Computed values

## Fe5Co2Al7 (space group #12)
DFT-r2SCAN results
cell volume per atom: 12.3 Å³/atom

## SrIr2O5 (space group #136)
DFT-r2SCAN results
cell volume per atom: 12.3 Å³/atom

## Ba5Mn3Ru2O15 (space group #166)
r2SCAN+U results
cell volume per atom: 13.4 Å³/atom

## BaTiO (space group Cmcm)
DFT-r2SCAN results
cell volume per atom: 25.8 Å³/atom

## Mo4Ir5Ge (space group #14)
DFT-r2SCAN results
cell volume per atom: 14.9 Å³/atom

## CoTi2WN5 (space group #12)
DFT-r2SCAN results
cell volume per atom: 10.2 Å³/atom

## SbSiSe4 (space group #2)
r2SCAN+rVV10 results
cell volume per atom: 30.3 Å³/atom

## Mn3FeV2F12 (space group #35)
r2SCAN+U results
cell volume per atom: 12.8 Å³/atom